1. Ca2Ag3 [Immm]: PET-OMat-S (machine-learned potential) volume 24.9 Å³/atom
2. antiperovskite Gd<sub>3</sub>AlC: PBEsol volume 23.1 Å³/atom
3. Sn<sub>3</sub>Ge<sub>2</sub>S<sub>10</sub> [P-3m1, trigonal]: rVV10 elastic constant C13 17.37 GPa, elastic constant C33 33.52 GPa, elastic constant C44 9.70 GPa, Poisson's ratio (Hill average) 0.274
4. SrCaAu<sub>2</sub> [Fm-3m, cubic]: LDA lowest optical phonon at the zone centre (negative if imaginary) 50.28 cm⁻¹